Simulation summary

r²SCAN+rVV10 gives a freestanding HfO₂ membrane with (001) faces and 6 cation layers, derived from the polar oIII polymorph (Pca2_1) (polar axis: c, biaxial strain: +3%, adsorbates: none, face labels: by as-cut polarization) (remark: not checked against measurements) an energy of the corresponding bulk at the same strain with respect to unstrained monoclinic (P21/c) bulk of 130.3 meV per cation.

r²SCAN on r²SCAN+rVV10 geometries predicts that a free-standing (100) film of 6 cation layers cut from non-polar orthorhombic (Pbcn) ZrO2 (indexed on a 5.0 × 5.6 × 5.2 Å cell, at +3% biaxial strain, bare) (remark: not checked against measurements) has an energy of the corresponding bulk at the same strain with respect to unstrained monoclinic (P21/c) bulk of 131.1 meV per cation.